Computed values

9R-BaRuO3, F(O) defect (site 2 of 2), 1 in 18 by r²SCAN+D3(BJ)-ATM -> electronic density of states near the Fermi level (within about 0.4 eV) 0.544 states/eV per atom
Nb3B2 (space group P4/mbm), Y substituting for Nb (6-fold site), 1 in 18 by r²SCAN+D3(BJ)-ATM -> electronic density of states near the Fermi level (within about 0.4 eV) 0.360 states/eV per atom
La4GeAs2 (space group I-42d, No. 122), P(As) defect, 1 in 8 by r²SCAN -> electronic density of states near the Fermi level (within about 0.4 eV) 0.798 states/eV per atom
D022 titanium trialuminide, Bi-on-Al substitution (site 2 of 2), 1 in 27 by r²SCAN+SOC -> electronic density of states near the Fermi level (within about 0.4 eV) 0.372 states/eV per atom
Ti2AlC MAX phase (space group P6_3/mmc, No. 194), W(Al) defect, 1 in 8 by optB88-vdW -> electronic density of states near the Fermi level (within about 0.4 eV) 0.572 states/eV per atom
Sc4Au3Sn (space group R-3m, No. 166), Ge(Sn) defect, 1 in 4 by r²SCAN+SOC -> electronic density of states near the Fermi level (within about 0.4 eV) 0.645 states/eV per atom
CaPd6In6 (space group C2/m, No. 12), neutral V(Pd) defect (site 2 of 2), 26-atom cell by r²SCAN -> electronic density of states near the Fermi level (within about 0.4 eV) 0.460 states/eV per atom
Ta2NbAl9 (space group I4/mmm) by MVS -> electronic density of states near the Fermi level (within about 0.4 eV) 0.152 states/eV per atom
Nb2Pd9Zn (space group P4/mmm) by r²SCAN (remark: doubtful: the average over energy may be far from the value at the Fermi level itself, and can even change the other way) -> electronic density of states near the Fermi level (within about 0.4 eV) 0.539 states/eV per atom
Hf5C4N (space group C2/m), Mo substituting for Hf (site 1 of 3), 1 in 15 by GGA-PBEsol -> electronic density of states near the Fermi level (within about 0.4 eV) 0.212 states/eV per atom
WPd9Zn2 (space group P4/mmm, No. 123), Pt(Pd) defect (site 2 of 4), 1 in 36 by HSE -> electronic density of states near the Fermi level (within about 0.4 eV) 0.410 states/eV per atom
C15 NbCo2 by WC -> electronic density of states near the Fermi level (within about 0.4 eV) 1.542 states/eV per atom
Y10In3Te3 (space group P-62m, No. 189), Se(Te) defect, 1 in 6 by r²SCAN -> electronic density of states near the Fermi level (within about 0.4 eV) 0.689 states/eV per atom
MgZr2As2 (space group P4/mbm) by r²SCAN+SOC -> electronic density of states near the Fermi level (within about 0.4 eV) 0.456 states/eV per atom
Ti2ZnSn (space group P4/mmm, No. 123) by SOGGA11 -> electronic density of states near the Fermi level (within about 0.4 eV) 0.876 states/eV per atom
W2C (space group P-31m, No. 162), Na(W) defect, 1 in 18 by N12 -> electronic density of states near the Fermi level (within about 0.4 eV) 0.471 states/eV per atom
WSnS2Te2 (space group Cm, No. 8), As(Te) defect (9-fold site), 1 in 12 by rev-vdW-DF2 (remark: doubtful: the cells may differ in a second way, such as a distortion that only some of them made, so their differences needn't come from the stated change) -> electronic density of states near the Fermi level (within about 0.4 eV) 0.391 states/eV per atom
TiCuAl (space group Amm2, No. 38) by HSE -> electronic density of states near the Fermi level (within about 0.4 eV) 0.357 states/eV per atom, spin polarisation near the Fermi level -2.43 %, largest local spin magnetic moment μ_spin 1.286 Bohr magnetons
Co3PdN (space group Pm-3m, No. 221), neutral H(i) defect, 35-atom cell by vdW-DF-cx -> electronic density of states near the Fermi level (within about 0.4 eV) 1.125 states/eV per atom, spin polarisation near the Fermi level -59.16 %, net spin magnetic moment per cell 33.79 Bohr magnetons, largest local spin magnetic moment μ_spin 1.519 Bohr magnetons
Pd7InGe2 (space group Fmmm, No. 69), Si(Ge) defect, 1 in 6 by GGA-PBEsol -> electronic density of states near the Fermi level (within about 0.4 eV) 0.299 states/eV per atom
TaIrSi (space group Pnma) by vdW-DF-C09 -> electronic density of states near the Fermi level (within about 0.4 eV) 0.314 states/eV per atom
Zr4Ru7Si6 (space group Im-3m, No. 229), Ti(Zr) defect, 1 in 8 by GGA-PBEsol -> electronic density of states near the Fermi level (within about 0.4 eV) 0.664 states/eV per atom
Rh3In3Ga (space group R-3m, No. 166), Ag(In) defect, 16.7% Ag by GGA-PBEsol -> electronic density of states near the Fermi level (within about 0.4 eV) 0.462 states/eV per atom
TaW3SSe7 (space group Pm, No. 6), neutral V(Se) defect (site 1 of 7), 24-atom cell by rVV10 -> electronic density of states near the Fermi level (within about 0.4 eV) 0.376 states/eV per atom